First-principles data

Compound, Space group, Case, Theory, Result
Hf2ZnN, -, "(11-20) thin film, about 10 Å thick (on the ordered crystal's own axes)", PBEsol, unit-cell edge length a 5.536 Å; length of lattice vector b 7.082 Å; average nearest-neighbor distance 2.311 Å; thickness t measured between outermost atomic centres 7.897 Å
Cr2Se3, "P-31c, no. 163", -, r2SCAN, unit-cell edge length a 6.333 Å; cell parameter along the c axis 11.79 Å
TaNb5C6, "R32, no. 155", "S_C (site 3 of 3), 1 in 12", r2SCAN, unit-cell edge length a 6.483 Å; cell parameter along the c axis 13.45 Å; average nearest-neighbor distance at the 5-coordinate dopant site 2.348 Å; relative variation of the volume per atom 3.415 %
B5N3As2, "Cm, no. 8", "Al_B (site 3 of 5), 10% Al", r2SCAN, unit-cell edge length a 9.842 Å; length of lattice vector b 2.750 Å; cell parameter along the c axis 7.560 Å; average nearest-neighbor distance at the 2-coordinate dopant site 1.881 Å; relative variation of the volume per atom 4.912 %